K₄PdPtH₄ (space group Cmmm, no. 65)
functional: PET-MAD-S 1.6 (machine-learned potential)
remark: without LO-TO splitting
highest phonon wavenumber at q = 0 (without LO–TO splitting): 1959 cm-1

Zr₂Co (space group I4/mcm, no. 140)
functional: MACE-MPA-0 (machine-learned potential)
remark: without LO-TO splitting
highest phonon wavenumber at q = 0 (without LO–TO splitting): 178 cm-1

Gd₃NiAg₂ (space group P4/mmm, no. 123)
functional: MACE-MPA-0 (machine-learned potential)
remark: without LO-TO splitting
highest phonon wavenumber at q = 0 (without LO–TO splitting): 112 cm-1

InHgBi₂As₂ (space group Pm, no. 6)
functional: PET-OMat-S (machine-learned potential)
remark: without LO-TO splitting
highest phonon wavenumber at q = 0 (without LO–TO splitting): 150 cm-1

ordered TiS₀.₅Se₀.₅Te (space group P3m1, no. 156)
functional: r2SCAN+rVV10
remark: without LO-TO splitting
highest phonon wavenumber at q = 0 (without LO–TO splitting): 342 cm-1

ordered Zn₀.₅Cd₀.₂₅Hg₀.₂₅S₀.₇₅Se₀.₂₅ (space group Amm2, no. 38), ε_biax = +0.75% in the (100) plane
functional: HSE06
remark: without LO-TO splitting
highest phonon wavenumber at q = 0 (without LO–TO splitting): 298 cm-1

Ca2Rh2Hg (space group Immm), on the lattice of Ca2Rh2Zn
functional: HSE06
remark: without LO-TO splitting
highest phonon wavenumber at q = 0 (without LO–TO splitting): 235 cm-1

Sr₂Ca₂SbBiO (space group I4mm, no. 107), +2% [001] uniaxial strain
functional: PBEsol
remark: without LO-TO splitting
highest phonon wavenumber at q = 0 (without LO–TO splitting): 285 cm-1

ordered Cd₀.₈Hg₀.₂S₀.₈Se₀.₂ (space group R3m, no. 160)
functional: PBEsol
remark: without LO-TO splitting
highest phonon wavenumber at q = 0 (without LO–TO splitting): 291 cm-1

Sc₂InYN₄ (space group C2/m, no. 12)
functional: r2SCAN
remark: without LO-TO splitting
highest phonon wavenumber at q = 0 (without LO–TO splitting): 609 cm-1

MoPt₂ (space group Immm, no. 71), [100] axis strained by -1.5%, remaining dimensions unchanged
functional: HSE06
remark: without LO-TO splitting
highest phonon wavenumber at q = 0 (without LO–TO splitting): 190 cm-1

antiperovskite Ca3SnO (space group Pm-3m), +1.5% biaxial strain in the (111) plane, other dimensions held
functional: rev-vdW-DF2
remark: without LO-TO splitting
highest phonon wavenumber at q = 0 (without LO–TO splitting): 316 cm-1

Rb2NaAsBr2Cl4 (space group I4/mmm), on the lattice of Cs2NaAsBr2Cl4
functional: r2SCAN
remark: without LO-TO splitting
highest phonon wavenumber at q = 0 (without LO–TO splitting): 256 cm-1

PtNi₂Co₃ (space group P4/mmm, no. 123), lattice fixed to that of PtNi₂Al₃
functional: r2SCAN
remark: without LO-TO splitting
highest phonon wavenumber at q = 0 (without LO–TO splitting): 233 cm-1

Pd₃Ge (space group Pm3̄m, no. 221)
functional: HSE06
remark: without LO-TO splitting
highest phonon wavenumber at q = 0 (without LO–TO splitting): 225 cm-1

CsTlK₂I₄ (space group P2/m, no. 10)
functional: SevenNet-l3i5 (machine-learned potential)
remark: without LO-TO splitting
highest phonon wavenumber at q = 0 (without LO–TO splitting): 104 cm-1

YSc3Ag4 (space group P4/mmm)
functional: SevenNet-0 (machine-learned potential)
remark: without LO-TO splitting
highest phonon wavenumber at q = 0 (without LO–TO splitting): 196 cm-1

MgCu2B2 (space group I4/mmm)
functional: MACE-MPA-0 (machine-learned potential)
remark: without LO-TO splitting
highest phonon wavenumber at q = 0 (without LO–TO splitting): 717 cm-1

ordered Cd₀.₅Zn₀.₅S (space group Pmn2₁, no. 31)
functional: Stillinger-Weber (force field)
remark: without LO-TO splitting
highest phonon wavenumber at q = 0 (without LO–TO splitting): 453 cm-1

AlB₄N₅ (space group R3m, no. 160), ε_biax = +0.5% in the (0001) plane
functional: PBEsol
remark: without LO-TO splitting
highest phonon wavenumber at q = 0 (without LO–TO splitting): 1242 cm-1

MgPt₂In (space group I4/mmm, no. 139), (001) in-plane biaxial strain of +3%, no out-of-plane cell relaxation
functional: r2SCAN
remark: without LO-TO splitting
highest phonon wavenumber at q = 0 (without LO–TO splitting): 254 cm-1

NbIrRhPt (space group Pmmm, no. 47)
functional: HSE06
remark: without LO-TO splitting
highest phonon wavenumber at q = 0 (without LO–TO splitting): 215 cm-1

Zn₃Cd₂In₂S₈ (space group F222, no. 22), ε_biax = -1.2% in the (001) plane
functional: PBEsol
remark: without LO-TO splitting
highest phonon wavenumber at q = 0 (without LO–TO splitting): 331 cm-1

TiPt₂ (space group I4/mmm, no. 139)
functional: PBEsol
remark: without LO-TO splitting
highest phonon wavenumber at q = 0 (without LO–TO splitting): 192 cm-1